Cu4 O8 Sr2 Y1 (Cmmm) was studied in HSE06, where its largest sphere-integrated Cu moment magnitude equals 0.70 μB.
Within HSE06, KIrF5 (C2/c) is found to have a largest sphere-integrated Ir moment magnitude of 0.52 μB.
Within HSE06, Ba1 F5 Ni1 (Immm) is found to have a largest sphere-integrated Ni moment magnitude of 0.86 μB.
Within HSE06, Ca1 Mn1 O12 P3 Ti1 (Cc) is found to have a largest sphere-integrated Mn moment magnitude of 3.27 μB.
Ge1 Mo1 O5 Sr1 (C2/c) was studied in HSE06, where its largest sphere-integrated Mo moment magnitude equals 1.05 μB.
Within HSE06, Ni1 O5 Te2 (Pnma) is found to have a largest sphere-integrated Ni moment magnitude of 1.72 μB.
K4Ni3F10 (I4/mmm) was studied in HSE06, where its largest sphere-integrated Ni moment magnitude equals 1.75 μB.
Cs2 I6 Li1 Ni1 (P-3m1) was studied in HSE06, where its largest sphere-integrated Ni moment magnitude equals 1.45 μB.
Within HSE06, Cs3Na2LaBr9 (P-3m1) is found to have a largest sphere-integrated Br moment magnitude of 0.27 μB.
Within HSE06, C4H12CoO9 (Cc) is found to have a largest sphere-integrated Co moment magnitude of 2.65 μB.
Within HSE06, Cl6 Cs1 K1 Nb1 (P-31c) is found to have a largest sphere-integrated Nb moment magnitude of 0.64 μB.
Within HSE06, Mn(OH)Cl (Pnma) is found to have a largest sphere-integrated Mn moment magnitude of 4.21 μB.
O6 Sr2 Ti1 W1 (P-1) was studied in HSE06, where its largest sphere-integrated W moment magnitude equals 0.72 μB.
N1 O3 Re1 Sr2 (Cmcm) was studied in HSE06, where its largest sphere-integrated Re moment magnitude equals 0.25 μB.
PbCoPuO6 (P-31c) was studied in HSE06, where its largest sphere-integrated Pu moment magnitude equals 1.40 μB and its largest sphere-integrated O moment magnitude equals 0.10 μB.
Cs3 F8 Ni1 Rb3 (R-3m) was studied in HSE06, where its largest sphere-integrated Ni moment magnitude equals 1.78 μB.
Within HSE06, TTB-type K2CeNb5O15 is found to have a largest sphere-integrated Ce moment magnitude of 0.95 μB.
Within HSE06, Cl3 I1 W1 (C2/m) is found to have a largest sphere-integrated W moment magnitude of 1.16 μB.
Within HSE06, C4H6MnO5 (Pna21) is found to have a largest sphere-integrated Mn moment magnitude of 4.22 μB.
Within HSE06, As3 Co8 O16 (C2/m) is found to have a largest sphere-integrated Co moment magnitude of 2.65 μB.
double perovskite Sr2InIrO6 was studied in HSE06, where its largest sphere-integrated Ir moment magnitude equals 0.90 μB and its largest sphere-integrated O moment magnitude equals 0.18 μB.
MnOF (Imma) was studied in HSE06, where its largest sphere-integrated Mn moment magnitude equals 3.29 μB.
KGeH2F8 (P-1) was studied in HSE06, where its largest sphere-integrated F moment magnitude equals 0.47 μB.
O4 Sm1 U1 (R-3m) was studied in HSE06 (remark: 4f moments left out), where its largest sphere-integrated U moment magnitude equals 0.86 μB.